Simulation summary

- CuP4Se3Cl [P2_1/c, No. 14]: r²SCAN+rVV10 exfoliation energy normalised by in-plane area 16.4 meV Å⁻², energy cost per atom of exfoliating a layer 33 meV atom⁻¹, depth of the monolayer valence band maximum below the vacuum level 5.19 eV, monolayer EA 3.36 eV
- Mg2Al2Te2Se3 [P-3m1, No. 164]: r²SCAN+rVV10 exfoliation energy normalised by in-plane area 14.8 meV Å⁻², energy cost per atom of exfoliating a layer 23 meV atom⁻¹, depth of the monolayer valence band maximum below the vacuum level 5.37 eV
- tin(II) phenylphosphonate [Cc, No. 9]: r²SCAN+rVV10 exfoliation energy normalised by in-plane area 11.2 meV Å⁻², energy cost per atom of exfoliating a layer 11 meV atom⁻¹, exfoliation energy without layer relaxation 13.6 meV Å⁻²
- ThSe2Cl2 [C2/m, No. 12]: r²SCAN+rVV10 exfoliation energy normalised by in-plane area 13.7 meV Å⁻², energy cost per atom of exfoliating a layer 64 meV atom⁻¹, depth of the monolayer valence band maximum below the vacuum level 6.24 eV
- MnTa2S6 [P-1]: r²SCAN+rVV10 exfoliation energy normalised by in-plane area 18.1 meV Å⁻², energy cost per atom of exfoliating a layer 64 meV atom⁻¹, E_exf (lower-energy stacking) 20.0 meV Å⁻²
- PtV2Se6 [C2/m, No. 12]: r²SCAN+rVV10 exfoliation energy normalised by in-plane area 25.1 meV Å⁻², energy cost per atom of exfoliating a layer 83 meV atom⁻¹, Fermi-level DOS of the isolated layer 0.19 per eV per atom, single-layer band overlap 0.57 eV, single-layer work function Φ 5.17 eV
- yttrium oxybromide [P4/nmm, No. 129]: r²SCAN+rVV10 exfoliation energy normalised by in-plane area 17.7 meV Å⁻², energy cost per atom of exfoliating a layer 43 meV atom⁻¹, depth of the monolayer valence band maximum below the vacuum level 7.57 eV, monolayer EA 2.25 eV, monolayer thickness t (top to bottom atomic plane) 5.57 Å
- AuNb2S4 [P3m1, No. 156]: r²SCAN+rVV10 exfoliation energy normalised by in-plane area 25.2 meV Å⁻², energy cost per atom of exfoliating a layer 35 meV atom⁻¹, E_exf (lower-energy stacking) 27.4 meV Å⁻², Fermi-level DOS of the isolated layer 0.36 per eV per atom, electrostatic potential step across the monolayer 0.10 eV
- TlReOBr4 [C2/m, No. 12]: r²SCAN+rVV10 exfoliation energy normalised by in-plane area 16.6 meV Å⁻², energy cost per atom of exfoliating a layer 69 meV atom⁻¹, Fermi-level DOS of the isolated layer 0.07 per eV per atom, single-layer work function Φ 5.78 eV, monolayer thickness t (top to bottom atomic plane) 3.57 Å
- AuNbS3 [P2_1/m, No. 11]: r²SCAN+rVV10 exfoliation energy normalised by in-plane area 25.7 meV Å⁻², energy cost per atom of exfoliating a layer 63 meV atom⁻¹, E_exf (lower-energy stacking) 26.0 meV Å⁻²
- Fe2VTe3 [P2_1/m, No. 11]: r²SCAN+rVV10 exfoliation energy normalised by in-plane area 19.9 meV Å⁻², energy cost per atom of exfoliating a layer 71 meV atom⁻¹, single-layer work function Φ 4.65 eV, monolayer thickness t (top to bottom atomic plane) 3.73 Å, bulk interlayer spacing 6.85 Å
- C2H8CuMoN2O4 [P2_1/c, No. 14]: r²SCAN+rVV10 exfoliation energy normalised by in-plane area 15.8 meV Å⁻², energy cost per atom of exfoliating a layer 16 meV atom⁻¹, depth of the monolayer valence band maximum below the vacuum level 4.95 eV, monolayer EA 3.22 eV